Computed values

Al3Ru2 (I4/mmm, tetragonal); RPBE//rev-vdW-DF2; ΔfH at T = 298 K within the harmonic approximation -0.670 eV atom⁻¹
CaF2-type platinum dialuminide; r²SCAN+rVV10//rev-vdW-DF2; ΔfH at T = 298 K within the harmonic approximation -0.931 eV atom⁻¹
V2B3 (Cmcm, orthorhombic); r²SCAN+rVV10//rev-vdW-DF2 (remark: not checked against measurements); ΔfH at T = 298 K within the harmonic approximation -0.864 eV atom⁻¹
IrF3 (R-3c); RPBE//rev-vdW-DF2 (remark: not checked against measurements); enthalpy of formation at 298 K from solid Ir and F2 gas at 1 bar (harmonic approximation) -1.130 eV atom⁻¹
Al5Co2 (P63/mmc, hexagonal); RPBE//rev-vdW-DF2; ΔfH at T = 298 K within the harmonic approximation -0.429 eV atom⁻¹
Zr3O (R-3c); optB88-vdW//rev-vdW-DF2 (remark: not checked against measurements); enthalpy of formation at 298 K from solid Zr and O2 gas at 1 bar (harmonic approximation) -1.511 eV atom⁻¹
Ni2H (P-3m1, trigonal); RPBE//rev-vdW-DF2 (remark: not checked against measurements); enthalpy of formation at 298 K from solid Ni and H2 gas at 1 bar (harmonic approximation) 0.043 eV atom⁻¹
B33 AlZr; r²SCAN+rVV10//rev-vdW-DF2; ΔfH at T = 298 K within the harmonic approximation -0.527 eV atom⁻¹
Zn5V4 (I4/mmm, tetragonal); optB88-vdW//rev-vdW-DF2 (remark: not checked against measurements); ΔfH at T = 298 K within the harmonic approximation -0.047 eV atom⁻¹
ZrBr3 (P63/mcm); optB88-vdW//rev-vdW-DF2 (remark: not checked against measurements; has imaginary modes; open d shells are described poorly without a U); enthalpy of formation at 298 K from solid Zr and Br2 gas at 1 bar (harmonic approximation) -1.702 eV atom⁻¹
Al2Ti (I41/amd, tetragonal); rev-vdW-DF2; ΔfH at T = 298 K within the harmonic approximation -0.436 eV atom⁻¹